DFT results

| compound | system | functional | remark | E_onset (O K-edge, σ = 0.25 Mb) [eV] | spectral centroid Ec of the oxygen K-edge absorption in the range 528 to 548 eV [eV] | O K-edge XAS peak position (1st of 2 peaks) [eV] | position of the 2nd of 2 oxygen K-edge absorption peaks [eV] |
|---|---|---|---|---|---|---|---|
| low-density amorphous InGaZnO₄ (5.53 g/cm³) | O atom (neighbours Ga at 1.86 Å (which has 4 O), Zn at 1.93 Å (4 O), In at 2.05 Å (5 O)), no defects, quench #3, broadening = 1 eV, energy calibrated to expt. ZnO peak | r2SCAN with half a core hole | such values missed their lab check; a learned potential made the glass | 532.05 | 539.07 | 537.3 | 543.3 |